SrMgAlSn2 [I-4m2], Ga substituting for Sn, 1 in 10 / DFT (r2SCAN) / near-Fermi-level density of states (DOS, window half-width ≈ 0.4 eV): 0.371 states/eV per atom
cubic PdV<sub>2</sub> [Fd-3m], neutral vanadium-on-Pd antisite, 24 atoms per supercell / AM05 / near-Fermi-level density of states (DOS, window half-width ≈ 0.4 eV): 0.950 states/eV per atom
rhombohedral ZrBrCl [R3m] / DFT-LDA / calculated E<sub>g</sub>: 0.69 eV
RaSrHfSnO6 [F-43m], Cs substituting for Ra, 1 in 4 / DFT (PBEsol) / substitution energy: 4.76 eV
tetragonal Ag<sub>4</sub>Au<sub>8</sub>YLa [P4/mmm] / r²SCAN-L (remark: doubtful: it includes the strain energy of another functional's geometry) / energy relative to the composition-weighted average of LaAu<sub>4</sub>Ag<sub>2</sub> and YAu<sub>4</sub>Ag<sub>2</sub> in their I4/mmm forms: 1.071 meV per atom
Mg2Sc2Au3Zn [P-4m2], Pb substituting for Mg, 1 in 8 / r²SCAN+SOC / near-Fermi-level density of states (DOS, window half-width ≈ 0.4 eV): 0.436 states/eV per atom
α-W<sub>2</sub>La<sub>2</sub>O<sub>9</sub>, Sc<sub>W</sub> (5-fold site), 1/4 substitution / r²SCAN0 (remark: doubtful) / calculated maximum bandgap in the neighbourhood of the Fermi energy: 3.394 eV
orthorhombic Pt<sub>2</sub>La<sub>2</sub>Si<sub>3</sub>Ge [Amm2] / rev-vdW-DF2 / near-Fermi-level density of states (DOS, window half-width ≈ 0.4 eV): 0.368 states/eV per atom
monoclinic VAlO<sub>4</sub> [C2/m] / PET-MAD-S 1.6 (machine-learned potential) / bulk modulus: 162 GPa
tetragonal SnCrO<sub>4</sub> [I-4m2], neutral Cr<sub>Sn</sub>, 30-site supercell, all Δμ = 0 relative to the elemental phases / DFT (PBEsol) / formation enthalpy: -0.74 eV
HfTi2VO8 [Cm], neutral Ti vacancy (6-fold site), 36-atom cell / SOGGA11 / total spin moment m<sub>s</sub> of the cell: 1 Bohr magnetons / largest on-site spin moment: 0.665 Bohr magnetons
Sc3C2 [R-3c], Ti substituting for Sc, 1 in 18 / r²SCAN+SOC (remark: doubtful: it includes the strain energy of another functional's geometry) / substitution energy: -0.02 eV
rhombohedral InAgSe<sub>2</sub> [R-3m], Co<sub>In</sub>, 1/7 substitution / DFT (r2SCAN) / a: 3.910 Å / c: 19.87 Å / average bond length at the dopant site (6 nearest neighbors): 2.463 Å / atomic volume change ΔΩ/Ω<sub>0</sub>: -2.847 %
HfZrMoGe2 [Cmmm] / DFT (r2SCAN) / heat of formation: -0.71 eV per atom
tetragonal Zr<sub>4</sub>HfC<sub>4</sub> [I4/m], (101) surface, 11.8 Å thick film / DFT (r2SCAN) / mean nearest-neighbour (NN) spacing: 2.206 Å / film thickness t from the outermost nuclear positions: 10.75 Å / shortest nearest-neighbor distance: 2.113 Å
trigonal Rh<sub>7</sub>Ir<sub>2</sub> [P-31m], Pt<sub>Ir</sub>, 1/6 substitution / DFT (r2SCAN) / near-Fermi-level density of states (DOS, window half-width ≈ 0.4 eV): 1.258 states/eV per atom